Relaxed structures from a DFT study of a neutral S atom on Si's site in clean Si(001)-2×1, strained by −1.5% in its plane

They can include metastable forms and reference structures, such as a clean host or a free molecule. Learned potentials proposed many of the starting structures, and made any amorphous part.

A slab (H32SSi223), relaxed in r2SCAN+rVV10 with the first 64 atoms held:
256
Lattice="15.1441 0 0 0 15.1441 0 0 0 32.5" pbc="T T F"
H 1.122 1.893 6
H 2.664 1.893 6
H 4.908 1.893 6
H 6.45 1.893 6
H 8.694 1.893 6
H 10.236 1.893 6
H 12.48 1.893 6
H 14.022 1.893 6
H 1.122 5.679 6
H 2.664 5.679 6
H 4.908 5.679 6
H 6.45 5.679 6
H 8.694 5.679 6
H 10.236 5.679 6
H 12.48 5.679 6
H 14.022 5.679 6
H 1.122 9.465 6
H 2.664 9.465 6
H 4.908 9.465 6
H 6.45 9.465 6
H 8.694 9.465 6
H 10.236 9.465 6
H 12.48 9.465 6
H 14.022 9.465 6
H 1.122 13.251 6
H 2.664 13.251 6
H 4.908 13.251 6
H 6.45 13.251 6
H 8.694 13.251 6
H 10.236 13.251 6
H 12.48 13.251 6
H 14.022 13.251 6
Si 0 1.893 6.98
Si 3.786 1.893 6.98
Si 7.572 1.893 6.98
Si 11.358 1.893 6.98
Si 0 5.679 6.98
Si 3.786 5.679 6.98
Si 7.572 5.679 6.98
Si 11.358 5.679 6.98
Si 0 9.465 6.98
Si 3.786 9.465 6.98
Si 7.572 9.465 6.98
Si 11.358 9.465 6.98
Si 0 13.251 6.98
Si 3.786 13.251 6.98
Si 7.572 13.251 6.98
Si 11.358 13.251 6.98
Si 0 0 8.354
Si 3.786 0 8.354
Si 7.572 0 8.354
Si 11.358 0 8.354
Si 0 3.786 8.354
Si 3.786 3.786 8.354
Si 7.572 3.786 8.354
Si 11.358 3.786 8.354
Si 0 7.572 8.354
Si 3.786 7.572 8.354
Si 7.572 7.572 8.354
Si 11.358 7.572 8.354
Si 0 11.358 8.354
Si 3.786 11.358 8.354
Si 7.572 11.358 8.354
Si 11.358 11.358 8.354
Si 5.679 -0.001 9.73
Si 9.465 -0.001 9.722
Si 13.251 -0.001 9.73
Si 1.893 3.785 9.722
Si 5.679 3.786 9.729
Si 9.465 3.785 9.722
Si 13.251 3.786 9.73
Si 1.893 7.573 9.722
Si 5.679 7.573 9.73
Si 9.465 7.573 9.722
Si 13.251 7.572 9.729
Si 1.893 11.36 9.723
Si 5.679 11.359 9.73
Si 9.465 11.359 9.722
Si 13.251 11.359 9.73
Si 1.893 15.142 9.723
Si 1.893 1.891 11.092
Si 5.679 1.892 11.106
Si 9.465 1.892 11.092
Si 13.252 1.892 11.106
Si 1.893 5.679 11.091
Si 5.678 5.679 11.105
Si 9.465 5.679 11.091
Si 13.252 5.679 11.105
Si 1.893 9.467 11.092
Si 5.678 9.466 11.106
Si 9.465 9.466 11.092
Si 13.251 9.466 11.106
Si 1.893 13.251 11.098
Si 5.679 13.251 11.107
Si 9.465 13.251 11.094
Si 13.251 13.251 11.107
Si 0.009 1.89 12.473
Si 3.778 1.891 12.472
Si 7.58 1.891 12.472
Si 11.35 1.891 12.472
Si 0.008 5.679 12.473
Si 3.778 5.679 12.473
Si 7.58 5.679 12.471
Si 11.35 5.679 12.471
Si 0.008 9.467 12.472
Si 3.777 9.468 12.473
Si 7.58 9.467 12.472
Si 11.35 9.468 12.472
Si 0.006 13.25 12.478
Si 3.78 13.252 12.478
Si 7.58 13.251 12.475
Si 11.35 13.251 12.475
Si 7.581 0 13.85
Si 11.342 0 13.849
Si 0.019 3.784 13.845
Si 3.774 3.784 13.844
Si 7.589 3.785 13.844
Si 11.351 3.786 13.844
Si 0.012 7.574 13.844
Si 3.767 7.574 13.845
Si 7.58 7.573 13.844
Si 11.341 7.573 13.844
Si 7.588 11.358 13.849
Si 0.009 0 13.851
Si 3.774 0.002 13.852
Si 0.012 11.356 13.852
Si 3.777 11.358 13.851
Si 11.349 11.358 13.85
Si 1.891 -0.001 15.249
Si 5.679 0.002 15.204
Si 13.245 0 15.2
Si 1.897 3.784 15.247
Si 5.682 3.782 15.189
Si 9.47 3.783 15.243
Si 13.258 3.783 15.191
Si 1.889 7.574 15.247
Si 5.673 7.575 15.192
Si 9.46 7.575 15.243
Si 13.248 7.576 15.189
Si 1.895 11.359 15.249
Si 5.685 11.358 15.2
Si 9.469 11.361 15.25
Si 13.251 11.357 15.204
Si 9.461 15.142 15.25
Si 5.668 5.677 16.546
Si 13.262 5.681 16.546
Si 1.895 1.891 16.632
Si 5.684 1.9 16.567
Si 9.468 1.893 16.631
Si 13.252 1.895 16.564
Si 1.893 5.679 16.63
Si 9.465 5.679 16.622
Si 1.891 9.467 16.632
Si 5.678 9.463 16.564
Si 9.462 9.465 16.631
Si 13.246 9.458 16.567
Si 5.682 13.249 16.566
Si 1.893 13.251 16.635
Si 9.465 13.251 16.639
Si 13.248 13.253 16.566
Si 7.527 5.677 17.946
Si 11.403 5.681 17.946
Si 3.825 1.891 17.972
Si 7.545 1.892 17.978
Si 11.393 1.885 17.974
Si 15.11 1.891 17.971
Si 3.822 5.678 17.968
Si 15.108 5.68 17.968
Si 3.821 9.467 17.972
Si 7.537 9.473 17.974
Si 11.385 9.466 17.978
Si 15.106 9.467 17.972
Si 3.824 13.246 17.972
Si 7.537 13.248 17.979
Si 11.394 13.254 17.979
Si 15.106 13.256 17.972
Si 3.821 3.786 19.343
Si 7.478 3.803 19.343
Si 11.425 3.8 19.328
Si 15.069 3.786 19.34
Si 3.861 7.572 19.34
Si 7.505 7.558 19.328
Si 11.452 7.555 19.343
Si 15.11 7.572 19.342
Si 15.063 11.363 19.343
Si 3.867 15.14 19.343
Si 7.54 -0.001 19.351
Si 11.433 0.001 19.36
Si 15.104 0.002 19.351
Si 3.827 11.356 19.352
Si 7.497 11.357 19.36
Si 11.39 11.359 19.35
Si 1.92 0 20.601
Si 9.486 0.029 20.619
Si 1.868 3.788 20.605
Si 9.458 3.774 20.558
Si 1.919 7.57 20.605
Si 9.472 7.584 20.558
Si 9.445 11.328 20.619
Si 1.866 11.358 20.601
Si 13.276 0.008 20.843
Si 5.645 3.777 20.835
Si 13.235 3.781 20.831
Si 5.695 7.577 20.831
Si 13.285 7.581 20.835
Si 5.654 11.35 20.843
Si 13.225 11.364 20.827
Si 5.705 15.138 20.827
S 9.465 5.679 21.804
Si 1.893 1.892 21.952
Si 9.482 1.925 21.996
Si 1.893 5.679 21.961
Si 9.448 9.433 21.997
Si 1.893 9.466 21.953
Si 1.893 13.251 21.952
Si 9.465 13.251 21.959
Si 5.682 1.88 22.242
Si 5.707 5.678 22.227
Si 13.223 5.68 22.226
Si 13.248 9.478 22.241
Si 5.686 13.25 22.249
Si 13.245 13.252 22.248
Si 13.236 1.9 22.262
Si 5.694 9.458 22.262
Si 3.686 1.777 23.502
Si 11.242 1.855 23.529
Si 0.101 2.01 23.504
Si 7.669 2.005 23.504
Si 0.08 5.568 23.508
Si 7.709 5.591 23.519
Si 3.705 5.79 23.508
Si 11.22 5.768 23.518
Si 3.685 9.348 23.504
Si 11.261 9.353 23.504
Si 7.688 9.503 23.53
Si 0.1 9.581 23.502
Si 0.1 13.139 23.503
Si 7.679 13.138 23.512
Si 3.686 13.363 23.504
Si 11.251 13.364 23.512
Si 0.989 0.002 24.244
Si 8.566 0.004 24.247
Si 2.806 3.787 24.243
Si 0.978 7.571 24.245
Si 2.796 11.356 24.244
Si 10.367 11.354 24.249
Si 10.501 3.822 24.544
Si 8.429 7.537 24.545
Si 8.16 3.82 24.939
Si 10.771 7.538 24.94
Si 3.201 -0.001 25
Si 10.772 0.024 24.962
Si 0.592 3.789 24.998
Si 3.193 7.57 24.998
Si 8.16 11.334 24.962
Si 0.584 11.359 25

A slab (H32SSi223), relaxed in r2SCAN+rVV10 with the first 64 atoms held:
256
Lattice="15.1441 0 0 0 15.1441 0 0 0 32.5" pbc="T T F"
H 1.122 1.893 6
H 2.664 1.893 6
H 4.908 1.893 6
H 6.45 1.893 6
H 8.694 1.893 6
H 10.236 1.893 6
H 12.48 1.893 6
H 14.022 1.893 6
H 1.122 5.679 6
H 2.664 5.679 6
H 4.908 5.679 6
H 6.45 5.679 6
H 8.694 5.679 6
H 10.236 5.679 6
H 12.48 5.679 6
H 14.022 5.679 6
H 1.122 9.465 6
H 2.664 9.465 6
H 4.908 9.465 6
H 6.45 9.465 6
H 8.694 9.465 6
H 10.236 9.465 6
H 12.48 9.465 6
H 14.022 9.465 6
H 1.122 13.251 6
H 2.664 13.251 6
H 4.908 13.251 6
H 6.45 13.251 6
H 8.694 13.251 6
H 10.236 13.251 6
H 12.48 13.251 6
H 14.022 13.251 6
Si 0 1.893 6.98
Si 3.786 1.893 6.98
Si 7.572 1.893 6.98
Si 11.358 1.893 6.98
Si 0 5.679 6.98
Si 3.786 5.679 6.98
Si 7.572 5.679 6.98
Si 11.358 5.679 6.98
Si 0 9.465 6.98
Si 3.786 9.465 6.98
Si 7.572 9.465 6.98
Si 11.358 9.465 6.98
Si 0 13.251 6.98
Si 3.786 13.251 6.98
Si 7.572 13.251 6.98
Si 11.358 13.251 6.98
Si 0 0 8.354
Si 3.786 0 8.354
Si 7.572 0 8.354
Si 11.358 0 8.354
Si 0 3.786 8.354
Si 3.786 3.786 8.354
Si 7.572 3.786 8.354
Si 11.358 3.786 8.354
Si 0 7.572 8.354
Si 3.786 7.572 8.354
Si 7.572 7.572 8.354
Si 11.358 7.572 8.354
Si 0 11.358 8.354
Si 3.786 11.358 8.354
Si 7.572 11.358 8.354
Si 11.358 11.358 8.354
Si 1.892 0 9.722
Si 5.679 0 9.729
Si 9.466 0 9.722
Si 13.251 0 9.732
Si 1.893 3.786 9.722
Si 5.679 3.785 9.729
Si 9.466 3.786 9.722
Si 13.251 3.786 9.73
Si 1.893 7.572 9.722
Si 5.679 7.572 9.729
Si 9.465 7.572 9.722
Si 13.251 7.572 9.73
Si 1.893 11.358 9.722
Si 5.679 11.359 9.729
Si 9.466 11.358 9.722
Si 13.251 11.358 9.73
Si 1.891 1.893 11.092
Si 5.679 1.893 11.106
Si 9.467 1.893 11.092
Si 13.251 1.895 11.109
Si 1.891 5.679 11.092
Si 5.679 5.679 11.105
Si 9.467 5.679 11.092
Si 13.251 5.679 11.108
Si 1.891 9.465 11.092
Si 5.679 9.465 11.105
Si 9.467 9.465 11.092
Si 13.251 9.465 11.108
Si 13.251 13.25 11.109
Si 1.891 13.251 11.092
Si 5.679 13.251 11.106
Si 9.467 13.251 11.092
Si 0.008 1.895 12.477
Si 3.776 1.891 12.471
Si 7.582 1.891 12.471
Si 11.35 1.894 12.476
Si 0.008 5.679 12.476
Si 3.777 5.678 12.47
Si 7.581 5.677 12.47
Si 11.35 5.679 12.475
Si 0.008 9.465 12.476
Si 3.777 9.467 12.47
Si 7.581 9.466 12.47
Si 11.35 9.465 12.475
Si 0.008 13.249 12.477
Si 3.776 13.253 12.471
Si 7.582 13.253 12.471
Si 11.35 13.25 12.477
Si 0.013 0 13.849
Si 3.772 0.001 13.847
Si 7.589 0 13.847
Si 11.348 0 13.849
Si 3.766 3.785 13.843
Si 7.586 3.784 13.843
Si 3.773 7.572 13.842
Si 7.591 7.572 13.841
Si 11.35 7.572 13.85
Si 3.766 11.36 13.843
Si 7.587 11.36 13.842
Si 0.011 3.789 13.853
Si 11.343 3.788 13.852
Si 0.015 7.572 13.851
Si 0.011 11.355 13.853
Si 11.343 11.356 13.852
Si 1.893 0.001 15.247
Si 5.681 0 15.191
Si 9.469 0 15.249
Si 13.252 0 15.199
Si 5.676 3.773 15.181
Si 13.248 3.785 15.202
Si 1.899 7.572 15.25
Si 5.683 7.571 15.183
Si 9.467 7.572 15.248
Si 13.255 7.571 15.201
Si 5.676 11.371 15.181
Si 13.248 11.358 15.202
Si 1.893 3.787 15.254
Si 9.459 3.784 15.252
Si 1.893 11.358 15.254
Si 9.46 11.359 15.251
Si 5.681 5.671 16.534
Si 5.681 9.473 16.532
Si 1.886 1.892 16.636
Si 5.676 1.891 16.557
Si 9.466 1.891 16.637
Si 13.248 1.892 16.565
Si 1.891 5.687 16.642
Si 9.472 5.683 16.638
Si 13.253 5.679 16.565
Si 1.891 9.459 16.642
Si 9.473 9.46 16.637
Si 13.253 9.464 16.565
Si 1.885 13.254 16.635
Si 5.676 13.254 16.557
Si 9.467 13.252 16.635
Si 13.248 13.252 16.564
Si 3.82 1.888 17.965
Si 7.531 1.885 17.966
Si 11.395 1.891 17.979
Si 15.102 1.889 17.976
Si 7.519 5.649 17.958
Si 3.847 5.651 17.962
Si 11.398 5.672 17.98
Si 15.107 5.678 17.982
Si 3.848 9.496 17.961
Si 7.519 9.496 17.955
Si 11.398 9.47 17.98
Si 15.108 9.466 17.981
Si 3.819 13.26 17.963
Si 7.532 13.259 17.965
Si 11.394 13.251 17.978
Si 15.101 13.256 17.976
Si 3.814 0.001 19.345
Si 3.848 3.773 19.35
Si 7.542 3.772 19.346
Si 15.099 3.782 19.349
Si 3.791 7.574 19.277
Si 7.556 7.574 19.273
Si 11.395 7.57 19.341
Si 3.847 11.374 19.346
Si 7.541 11.371 19.343
Si 15.098 11.362 19.348
Si 7.495 -0.001 19.35
Si 11.392 -0.001 19.353
Si 15.062 0 19.358
Si 11.433 3.782 19.359
Si 15.088 7.572 19.353
Si 11.432 11.361 19.358
Si 1.903 3.776 20.611
Si 9.484 3.775 20.619
Si 1.901 7.57 20.635
Si 9.443 7.57 20.631
Si 1.903 11.366 20.609
Si 9.482 11.361 20.617
Si 1.867 15.142 20.615
Si 9.44 15.142 20.614
Si 5.645 0.001 20.821
Si 5.702 3.784 20.809
Si 13.275 3.784 20.843
S 5.666 7.575 20.778
Si 13.23 7.571 20.844
Si 5.7 11.362 20.805
Si 13.275 11.359 20.842
Si 13.218 15.143 20.843
Si 1.881 1.889 21.965
Si 9.45 1.884 21.97
Si 1.888 5.663 21.959
Si 9.467 5.668 21.958
Si 1.888 9.478 21.956
Si 9.469 9.469 21.961
Si 1.881 13.251 21.965
Si 9.446 13.252 21.964
Si 5.669 1.894 22.251
Si 13.242 1.891 22.258
Si 5.681 5.61 22.303
Si 13.252 5.679 22.254
Si 5.686 9.529 22.293
Si 13.251 9.465 22.253
Si 5.663 13.248 22.251
Si 13.243 13.25 22.257
Si 0.099 1.791 23.51
Si 7.658 1.774 23.509
Si 3.671 1.999 23.501
Si 11.242 2.004 23.514
Si 3.665 5.572 23.505
Si 11.249 5.578 23.504
Si 0.11 5.785 23.507
Si 7.691 5.817 23.499
Si 7.691 9.316 23.499
Si 0.109 9.362 23.505
Si 3.665 9.558 23.497
Si 11.249 9.572 23.508
Si 3.672 13.132 23.506
Si 11.236 13.146 23.503
Si 0.097 13.357 23.514
Si 7.656 13.363 23.505
Si 10.354 0.004 24.247
Si 8.516 3.786 24.247
Si 8.51 11.351 24.244
Si 2.79 15.138 24.245
Si 0.976 3.786 24.282
Si 2.795 7.567 24.274
Si 10.364 7.575 24.256
Si 0.984 11.358 24.272
Si 0.586 0.001 24.988
Si 3.211 3.774 25.01
Si 10.729 3.798 24.981
Si 0.586 7.573 24.994
Si 8.152 7.567 25.034
Si 3.216 11.353 25.007
Si 10.721 11.355 24.977
Si 8.144 15.139 25.002

A slab (H32SSi223), relaxed in r2SCAN+rVV10 with the first 64 atoms held:
256
Lattice="15.1441 0 0 0 15.1441 0 0 0 32.5" pbc="T T F"
H 1.122 1.893 6
H 2.664 1.893 6
H 4.908 1.893 6
H 6.45 1.893 6
H 8.694 1.893 6
H 10.236 1.893 6
H 12.48 1.893 6
H 14.022 1.893 6
H 1.122 5.679 6
H 2.664 5.679 6
H 4.908 5.679 6
H 6.45 5.679 6
H 8.694 5.679 6
H 10.236 5.679 6
H 12.48 5.679 6
H 14.022 5.679 6
H 1.122 9.465 6
H 2.664 9.465 6
H 4.908 9.465 6
H 6.45 9.465 6
H 8.694 9.465 6
H 10.236 9.465 6
H 12.48 9.465 6
H 14.022 9.465 6
H 1.122 13.251 6
H 2.664 13.251 6
H 4.908 13.251 6
H 6.45 13.251 6
H 8.694 13.251 6
H 10.236 13.251 6
H 12.48 13.251 6
H 14.022 13.251 6
Si 0 1.893 6.98
Si 3.786 1.893 6.98
Si 7.572 1.893 6.98
Si 11.358 1.893 6.98
Si 0 5.679 6.98
Si 3.786 5.679 6.98
Si 7.572 5.679 6.98
Si 11.358 5.679 6.98
Si 0 9.465 6.98
Si 3.786 9.465 6.98
Si 7.572 9.465 6.98
Si 11.358 9.465 6.98
Si 0 13.251 6.98
Si 3.786 13.251 6.98
Si 7.572 13.251 6.98
Si 11.358 13.251 6.98
Si 0 0 8.354
Si 3.786 0 8.354
Si 7.572 0 8.354
Si 11.358 0 8.354
Si 0 3.786 8.354
Si 3.786 3.786 8.354
Si 7.572 3.786 8.354
Si 11.358 3.786 8.354
Si 0 7.572 8.354
Si 3.786 7.572 8.354
Si 7.572 7.572 8.354
Si 11.358 7.572 8.354
Si 0 11.358 8.354
Si 3.786 11.358 8.354
Si 7.572 11.358 8.354
Si 11.358 11.358 8.354
Si 1.893 0 9.725
Si 5.678 0 9.729
Si 9.465 0 9.722
Si 13.252 0 9.73
Si 1.893 3.785 9.724
Si 5.679 3.785 9.73
Si 9.465 3.785 9.722
Si 13.251 3.785 9.73
Si 1.893 7.572 9.72
Si 5.679 7.572 9.728
Si 9.465 7.572 9.72
Si 13.251 7.572 9.728
Si 1.893 11.359 9.724
Si 5.679 11.359 9.73
Si 9.465 11.359 9.722
Si 13.251 11.359 9.73
Si 1.893 1.893 11.098
Si 5.677 1.892 11.107
Si 9.465 1.892 11.093
Si 13.253 1.892 11.107
Si 1.893 5.681 11.091
Si 5.679 5.68 11.104
Si 9.465 5.68 11.09
Si 13.252 5.68 11.104
Si 1.893 9.463 11.091
Si 5.679 9.464 11.104
Si 9.465 9.464 11.09
Si 13.252 9.464 11.104
Si 1.893 13.251 11.098
Si 5.677 13.252 11.107
Si 9.465 13.252 11.093
Si 13.253 13.252 11.107
Si 0.007 1.893 12.479
Si 3.779 1.894 12.48
Si 7.579 1.891 12.473
Si 11.351 1.891 12.473
Si 0.008 5.683 12.471
Si 3.778 5.683 12.471
Si 7.58 5.68 12.469
Si 11.35 5.681 12.469
Si 0.008 9.461 12.471
Si 3.778 9.462 12.471
Si 7.58 9.464 12.47
Si 11.35 9.464 12.469
Si 0.007 13.251 12.48
Si 3.779 13.251 12.48
Si 7.579 13.253 12.473
Si 11.351 13.254 12.473
Si 0.011 3.793 13.847
Si 3.772 3.794 13.848
Si 7.579 3.787 13.841
Si 11.343 3.787 13.84
Si 7.589 7.572 13.845
Si 11.348 7.572 13.846
Si 0.011 11.35 13.847
Si 3.772 11.351 13.848
Si 7.579 11.356 13.841
Si 11.343 11.357 13.84
Si 0.013 0 13.857
Si 3.776 0 13.856
Si 7.588 0 13.852
Si 11.348 0 13.852
Si 0.014 7.572 13.852
Si 3.777 7.572 13.851
Si 5.685 0 15.203
Si 13.25 0 15.207
Si 1.891 3.794 15.246
Si 5.678 3.797 15.196
Si 9.461 3.782 15.234
Si 13.246 3.797 15.19
Si 5.687 7.572 15.197
Si 9.469 7.572 15.246
Si 13.25 7.572 15.2
Si 1.891 11.35 15.246
Si 5.678 11.347 15.196
Si 13.246 11.347 15.19
Si 9.461 11.362 15.234
Si 1.895 0 15.257
Si 9.469 0 15.254
Si 1.897 7.572 15.251
Si 1.894 1.905 16.631
Si 5.678 1.905 16.555
Si 9.463 1.901 16.632
Si 13.252 1.91 16.554
Si 1.895 5.683 16.64
Si 5.686 5.688 16.571
Si 9.465 5.67 16.619
Si 13.244 5.683 16.569
Si 1.895 9.461 16.64
Si 5.686 9.456 16.571
Si 9.465 9.474 16.619
Si 13.244 9.461 16.569
Si 1.894 13.239 16.631
Si 5.678 13.24 16.555
Si 9.463 13.243 16.631
Si 13.252 13.234 16.554
Si 3.824 1.906 17.967
Si 7.53 1.913 17.966
Si 11.398 1.921 17.963
Si 15.106 1.911 17.964
Si 3.829 5.682 17.977
Si 7.553 5.676 17.977
Si 11.378 5.672 17.976
Si 15.103 5.681 17.972
Si 3.829 9.462 17.977
Si 7.553 9.468 17.977
Si 11.378 9.471 17.976
Si 15.103 9.464 17.972
Si 3.825 13.238 17.967
Si 7.53 13.232 17.966
Si 11.398 13.222 17.963
Si 15.106 13.233 17.964
Si 3.82 0 19.317
Si 7.477 0 19.303
Si 11.426 -0.001 19.281
Si 15.086 0 19.306
Si 7.601 7.572 19.348
Si 11.306 7.572 19.336
Si 15.035 7.572 19.342
Si 3.872 3.794 19.355
Si 7.533 3.798 19.367
Si 11.422 3.8 19.378
Si 15.098 3.797 19.357
Si 3.861 7.572 19.354
Si 3.873 11.35 19.355
Si 7.533 11.347 19.367
Si 11.423 11.343 19.378
Si 15.098 11.348 19.357
Si 9.46 0 20.481
S 9.458 7.572 20.525
Si 1.874 0 20.582
Si 1.917 3.792 20.602
Si 9.476 3.755 20.639
Si 1.867 7.572 20.593
Si 1.918 11.353 20.603
Si 9.476 11.389 20.639
Si 5.642 0 20.796
Si 13.248 0 20.767
Si 5.725 7.572 20.845
Si 13.166 7.572 20.831
Si 5.708 3.799 20.853
Si 13.265 3.809 20.853
Si 5.709 11.344 20.853
Si 13.265 11.336 20.853
Si 9.433 1.809 21.863
Si 1.896 1.889 21.94
Si 1.897 13.256 21.939
Si 9.434 13.334 21.863
Si 1.89 5.685 21.951
Si 1.889 9.459 21.952
Si 5.676 1.877 22.221
Si 13.285 1.87 22.196
Si 5.676 13.267 22.221
Si 13.285 13.274 22.196
Si 5.703 5.693 22.278
Si 13.226 5.703 22.277
Si 13.226 9.442 22.278
Si 5.702 9.45 22.279
Si 9.448 5.146 22.484
Si 9.446 9.999 22.484
Si 7.693 1.748 23.425
Si 11.256 1.888 23.372
Si 11.256 13.256 23.373
Si 7.694 13.395 23.424
Si 0.11 1.771 23.495
Si 3.687 2.001 23.492
Si 3.682 5.581 23.496
Si 0.1 5.812 23.504
Si 0.099 9.331 23.506
Si 3.681 9.564 23.497
Si 3.687 13.145 23.492
Si 0.11 13.371 23.494
Si 7.6 5.924 23.681
Si 11.31 5.917 23.66
Si 7.6 9.218 23.68
Si 11.309 9.226 23.66
Si 2.793 0.001 24.24
Si 10.252 0 24.244
Si 0.978 3.793 24.226
Si 0.978 11.349 24.227
Si 8.286 3.814 24.337
Si 2.787 7.573 24.262
Si 8.285 11.329 24.335
Si 10.562 3.85 24.409
Si 10.561 11.294 24.409
Si 8.052 -0.001 25.012
Si 3.19 3.789 24.975
Si 0.575 7.571 25.027
Si 3.19 11.357 24.975
Si 0.581 15.143 25.006
Si 10.64 7.572 25.147
Si 8.202 7.571 25.23
